Computed values

Crystal & Symmetry & Case & Theory & Remark & Result \\
\hline
ordered PbTe0.5S0.5 & P4/mmm, #123 & Bi_Te defect, substituted fraction x = 1/8 & DFT-PBE & doubtful: it includes the strain energy of another functional's geometry & substitution energy 1.52 eV \\
Cd3CoS4 & Amm2, #38 & neutral V_S defect (next to 2 Cd and 2 Co), 32-site supercell, all Δμ = 0 relative to the elemental phases & MACE-MPA-0 (machine-learned potential) & - & E_f 2.38 eV \\
PtPdGe2 & P21/m, #11 & (0 1 0) surface, t_film = 3.6 Å & DFT-PBE & - & electronic density of states near the Fermi level (within about 0.2 eV) 0.372 states/eV per atom \\
ordered HfS0.5SeTe0.5 & Pm, #6 & neutral Se_S defect, 24-site supercell, all Δμ = 0 relative to the elemental phases & DFT (r2SCAN) & doubtful: it includes the strain energy of another functional's geometry & E_f 0.42 eV \\
KBiS2 & R-3m & (11-20) surface, 6.1 Å film & HSE06@PBE & - & electron affinity χ 3.24 eV \\
TaNb2Al9 & Immm, #71 & (0 0 1) surface, t_film = 5.7 Å & MACE-MPA-0 (machine-learned potential) & - & surface formation energy 2.00 J m-2 \\
CdSe & - & thin film exposing the (10-10) face, ≈15 Å thick, Se → S substitution at the outermost Se sites & RPBE & - & ionization energy 5.78 eV \\
PtNiAlAs & Pmn21, #31 & (1 0 0) surface, t_film = 5.6 Å & DFT-PBE & - & electronic density of states near the Fermi level (within about 0.2 eV) 0.704 states/eV per atom \\
ordered ZnSe0.5Te0.5 & P3m1, #156 & - & Stillinger-Weber (force field) & without LO-TO splitting & ω_max(Γ) 314 1/cm \\
ordered AlAs0.5Sb0.5 & P-4m2, #115 & Te_As defect, substituted fraction x = 1/8 & DFT (r2SCAN) & doubtful: it includes the strain energy of another functional's geometry & substitution energy 1.21 eV \\
SnSi5C6 & P31m, #157 & - & SevenNet-l3i5 (machine-learned potential) & - & bulk modulus K 198 GPa \\
gamma-LiAlO2 & - & (0 0 1) surface, t_film = 11.0 Å & PBE0@PBE & - & theoretical E_gap 6.32 eV \\
Ge2SiC & Cm, #8 & (0 1 0) surface, t_film = 4.7 Å & DFT (r2SCAN) & doubtful & workfunction 4.72 eV \\
ordered Ga0.25Al0.75N & Pm, #6 & O_N defect (site 2 of 4), substituted fraction x = 1/16 & DFT (r2SCAN) & - & substitution energy -0.29 eV \\
HfPtSe4 & P-3m1, #164 & P_Se defect (next to 3 Pt), substituted fraction x = 1/16 & DFT (LDA) & - & electronic density of states near the Fermi level (within about 0.4 eV) 0.234 states/eV per atom \\
rhombohedral graphite (C) & - & two-dimensional (2D) nanosheet, 4-layer slab & rVV10 & doubtful & energy of cleavage 0.49 J m-2 \\